DFT results

LDA+U predicts that CuSe2O5 (space group C2/c) (+0.75% biaxial strain in the (010) plane) (remark: not the ground state) has a magnetization M of 0.00 μB/atom.
r²SCAN+rVV10 predicts that MnNBr (space group P-6m2) (at 4 GPa) (remark: not the ground state) has a magnetization M of 1.33 μB/atom.
r²SCAN predicts that FeSe (iron selenide) (space group P63mc) (remark: not the ground state) has a magnetization M of 1.98 μB/atom.
r²SCAN+rVV10 predicts that La2NiSnO6 (lanthanum nickel tin oxide) (space group P21/c) (spins alternating (001) planes) has a magnetization M of 0.00 μB/atom.
GGA-PBE predicts that BaCo3Tl2Pb4 intermetallic (space group Cmcm) has a magnetization M of 0.11 μB/atom.
vdW-DF-cx predicts that Fe3Co2Ni intermetallic (space group P-3m1) has a magnetization M of 2.07 μB/atom.
GGA-PBE gives WMoCo6 intermetallic (space group P-6m2) (+1.5% uniaxial strain along [11-20]) a magnetization M of 0.23 μB/atom.
GGA-PBE predicts that Pd11Ni2Ga3Al2 intermetallic (space group C2/m) has a magnetization M of 0.00 μB/atom.
GGA-PBEsol predicts that SrMn2Sb2 (strontium manganese antimonide) (space group P-3m1) (remark: not the ground state) has a magnetization M of 1.27 μB/atom.
rev-vdW-DF2 predicts that MnPS3 (space group C2/m) (+0.8% biaxial strain in the (001) plane) has a magnetization M of 0.00 μB/atom.
GGA-PBEsol predicts that FeAl2O4 spinel (+2.25% biaxial strain in the (001) plane, other dimensions held) has a magnetization M of 0.00 μB/atom.
rev-vdW-DF2 predicts that MoVP2I2 (space group P-6m2) (at 1 GPa) (remark: doubtful) has a magnetization M of 0.34 μB/atom.
GGA-PBE predicts that YCoSi (yttrium cobalt silicide) (space group Pnma) has a magnetization M of 0.00 μB/atom.
GGA-PBE gives LiMn2Te4 (lithium manganese telluride) (space group Fd-3m) a magnetization M of 1.00 μB/atom.
PW91 gives Co2Ge (space group Pnma) a magnetization M of 0.30 μB/atom.
r²SCAN+rVV10 predicts that IrCo2Ni (space group Pmm2) has a magnetization M of 1.30 μB/atom.